Simulation summary

Within LDA, MgYAg intermetallic [P31m] is found to have a D(E) averaged from about 0.4 eV below to about 0.4 eV above E$_{F}$ of 0.875 states/eV per atom.

Within MACE-MPA-0 (machine-learned potential), a neutral single vacancy (VOs) in Os [P6$_{3}$/mmc] (36-atom host supercell, chemical potentials taken from the elemental phases) is found to have an E$_{f}$ of 3.06 eV.

Ge4 Pb3 Si1 Sn8 [P3m1] was studied in r2SCAN+rVV10, where its D(E) averaged from about 0.4 eV below to about 0.4 eV above E$_{F}$ equals 0.181 states/eV per atom.

Within SevenNet-0 (machine-learned potential), a neutral vacant Ir site (VIr) in IrCu$_{2}$ intermetallic [P$\bar{3}$m1] (Cu-rich limit, 27-atom supercell under -1.5% (0001) biaxial strain ({111} of the parent cubic lattice)) is found to have an E$_{f}$ of 1.39 eV.